Computed values

| formula | space group | system | theory | result |
|---|---|---|---|---|
| FeSc2NaO6 | #148 | - | SevenNet-l3i5 (machine-learned potential) | lowest ω$_{opt}$(Γ) (< 0 if imaginary) 86.11 cm⁻¹ |
| SnGe$_2$Si$_3$N$_8$ | Pm, No. 6 | uniaxial [001] strain of -2% | GGA-PBE | lowest ω$_{opt}$(Γ) (< 0 if imaginary) 88.45 cm⁻¹; average high-frequency dielectric constant 4.979; n$_∞$ (orientational average) 2.231 |